Calculated properties

K3Co4O8 (space group P-4) | r2SCAN+U | formation enthalpy: -1.30 eV per atom
MoLa₂H₆ (space group No. 225) | r2SCANh | formation enthalpy: -0.59 eV per atom
VLiO₂ (space group No. 8), spin-restricted | r2SCAN+U | formation enthalpy: -2.35 eV per atom
Os₂La₂O₁₁ (space group No. 139) | r²SCAN | formation enthalpy: -1.81 eV per atom
TlVS₂O₈ (space group No. 12) | r²SCAN | formation enthalpy: -1.71 eV per atom
Be₃CrSc₂ (space group No. 194) | r²SCAN | formation enthalpy: 0.00 eV per atom
RuB2 (space group Pnma) | r2SCAN+rVV10 | formation enthalpy: -0.20 eV per atom
Cr₃Si (space group No. 223), spin-restricted | r²SCAN | formation enthalpy: -0.15 eV per atom [measured: Cr3Si (Pm-3n): formation enthalpy -33 kcal/mol (298 K)]